At the r2SCAN+rVV10 with HSE06 band edges level, Cmcm TiSi2(021) on I4/mmm Dy2O2Te(103) (remark: this method failed a lab check: a barrier's change between two metals on one substrate; 4f levels left out) shows an electron barrier of 0.49 eV and a hole barrier of 1.18 eV. At the r2SCAN+rVV10 with HSE06 band edges level, a Ni2Si(001) [Pnma]/Cu2ZnSiTe4(001) [I-42m] stack (remark: this method failed a lab check: a barrier's change between two metals on one substrate) shows an electron barrier of 0.46 eV and a hole barrier of 0.42 eV.